Simulation summary

At the HSE06 hybrid DFT level, H interstitial in an amorphous In-Zn mixed oxide (In:Zn = 1:3 by moles of metal) (sample average, E$_{F}$ set to the CBM, μ = ½E(H$_{2}$)) (remark: a learned potential made the glass; the activation energy is too high, to judge by measurements) shows a lowest formation energy plus long-range migration barrier (charge +1) of 0.02 eV.
According to HSE06 (relaxed in HSE06), V_O defect in amorphous Ga-Zn oxide, Ga/Zn = 5/1 (174-atom supercell, sample 5, E$_{F}$ at the CBM, referenced to ½O$_{2}$) (remark: a learned potential made the glass; not checked against measurements; the highest saddle's energy is only estimated; corrected for the glass's own relaxation) has a lowest formation energy plus long-range migration barrier (charge +2) of 4.84 eV.
At the r2SCAN meta-GGA level, interstitial H in amorphous In-W oxide (In:W = 14:1) (156-atom sample no. 6, Fermi level at the conduction band minimum, against ½H2) (remark: a learned potential made the glass; the activation energy is too high, to judge by measurements on In-Ga-Zn oxides) shows a lowest formation energy plus long-range migration barrier (charge +1) of -0.21 eV.
At the r2SCAN meta-GGA level, H interstitial in an amorphous Ga-Zn mixed oxide (Ga:Zn = 1:5 by moles of metal) (sample average, E$_{F}$ set to the CBM, μ = ½E(H$_{2}$)) (remark: a learned potential made the glass; the activation energy is too high, to judge by measurements) shows a lowest formation energy plus long-range migration barrier (charge +1) of 0.16 eV.
At the HSE06 hybrid DFT level, interstitial H in amorphous In2O3 (in cells of 150 atoms) (150-atom supercell, sample 1, E$_{F}$ at the CBM, referenced to ½H$_{2}$) (remark: a learned potential made the glass; the activation energy is too high, to judge by measurements on In-Ga-Zn oxides) shows a lowest formation energy plus long-range migration barrier (charge +1) of -0.47 eV.